DFT results

rVV10 gives Ti₄ZrO₁₀ in P3̄m1, no. 164 (remark: without LO-TO splitting) an ω_max(Γ) of 617 1/cm. DFT (PBEsol) predicts that Na2AuGaF6 in C2/m (remark: without LO-TO splitting) has an ω_max(Γ) of 569 1/cm. PET-OMat-S (machine-learned potential) predicts that IrYP in P6̄m2, no. 187 (remark: without LO-TO splitting) has an ω_max(Γ) of 355 1/cm. PET-OMAD-S (machine-learned potential) predicts that Sn₆AgBa in P4/mmm, no. 123 (remark: without LO-TO splitting) has an ω_max(Γ) of 138 1/cm. SevenNet-l3i5 (machine-learned potential) predicts that MgK2SnS4 in P-42m (remark: without LO-TO splitting) has an ω_max(Γ) of 321 1/cm. SevenNet-l3i5 (machine-learned potential) gives AlInCu₂Co₂Ti₂ in P4̄m2, no. 115 (remark: without LO-TO splitting) an ω_max(Γ) of 297 1/cm. DFT (PBEsol) gives MnAg₂MgO₄ in P2/m, no. 10 (remark: without LO-TO splitting) an ω_max(Γ) of 646 1/cm. optPBE-vdW gives LiK₂Sb in Cmcm, no. 63 (remark: without LO-TO splitting) an ω_max(Γ) of 445 1/cm. SevenNet-0 (machine-learned potential) gives IrCu₂Mn₃Si₆ in C2/m, no. 12 (remark: without LO-TO splitting) an ω_max(Γ) of 302 1/cm. PET-OMat-S (machine-learned potential) predicts that MoNbF₆ in P4/mmm, no. 123 (remark: without LO-TO splitting) has an ω_max(Γ) of 542 1/cm. MACE-MPA-0 (machine-learned potential) predicts that Zr₂RuN in Immm, no. 71 (remark: without LO-TO splitting) has an ω_max(Γ) of 520 1/cm. DFT (PBEsol) gives Ni₄Co₄Mn in I4/mmm, no. 139 (remark: without LO-TO splitting) an ω_max(Γ) of 271 1/cm. PET-OMat-S (machine-learned potential) gives InGeP in Cm, no. 8 (remark: without LO-TO splitting) an ω_max(Γ) of 272 1/cm. PET-OMAD-S (machine-learned potential) predicts that RuLaC₂ in Amm2, no. 38 (remark: without LO-TO splitting) has an ω_max(Γ) of 1209 1/cm. DFT (PBEsol) gives a two-dimensional (2D) nanosheet of SnSiS₂Se₂ (remark: without LO-TO splitting) an ω_max(Γ) of 448 1/cm. MACE-MPA-0 (machine-learned potential) predicts that Mg2ZnSnSe4 in Pmm2 (remark: without LO-TO splitting) has an ω_max(Γ) of 215 1/cm. PET-OMat-S (machine-learned potential) predicts that Cu₂NiEu in R3m, no. 160 (remark: without LO-TO splitting) has an ω_max(Γ) of 250 1/cm. HSE06 hybrid DFT predicts that MnV₄ in I4/m, no. 87 (remark: without LO-TO splitting) has an ω_max(Γ) of 335 1/cm. DFT (PBEsol) gives BiTa₅ in Cmmm, no. 65 (remark: without LO-TO splitting) an ω_max(Γ) of 185 1/cm. r2SCAN meta-GGA gives Co₂RuTa in P4/mmm, no. 123 (under uniaxial strain of -1.2% in the [100] direction) (remark: without LO-TO splitting) an ω_max(Γ) of 246 1/cm. SevenNet-l3i5 (machine-learned potential) predicts that Fe₇Mn in Fm3̄m, no. 225 (remark: without LO-TO splitting) has an ω_max(Γ) of 170 1/cm. HSE06 hybrid DFT predicts that HfFeIr2 in P4/mmm (remark: doubtful: the cell isn't fully relaxed; without LO-TO splitting) has an ω_max(Γ) of 227 1/cm. PET-OMat-S (machine-learned potential) predicts that SnNi3S4 in P-43m (remark: without LO-TO splitting) has an ω_max(Γ) of 327 1/cm. MACE-MPA-0 (machine-learned potential) gives Sc₂Pr₂BaO₇ in I4/mmm, no. 139 (remark: without LO-TO splitting) an ω_max(Γ) of 649 1/cm. SevenNet-0 (machine-learned potential) gives Rb2ScSbS4 in P2/m (remark: without LO-TO splitting) an ω_max(Γ) of 247 1/cm. optPBE-vdW predicts that Ag3BiO4 in P-43m (remark: without LO-TO splitting) has an ω_max(Γ) of 461 1/cm. MEAM (force field) predicts that Co₇Mn in P6̄m2, no. 187 (remark: without LO-TO splitting) has an ω_max(Γ) of 266 1/cm. GAM predicts that AlAg₆Mg in P4/mmm, no. 123 (remark: without LO-TO splitting) has an ω_max(Γ) of 230 1/cm. PET-MAD-S 1.6 (machine-learned potential) gives Ga₅P₃Se₃ in Pmm2, no. 25 (remark: without LO-TO splitting) an ω_max(Γ) of 378 1/cm. DFT (PBEsol) gives ZnCd₃S₃Te in P3m1, no. 156 (remark: without LO-TO splitting) an ω_max(Γ) of 316 1/cm. MACE-MPA-0+D3(BJ) (machine-learned potential) predicts that neptunyl fluoride in R3̄m, no. 166 (remark: without LO-TO splitting) has an ω_max(Γ) of 929 1/cm. DFT (PBEsol) gives zirconium ditelluride in P3̄m1, no. 164 (remark: without LO-TO splitting) an ω_max(Γ) of 221 1/cm.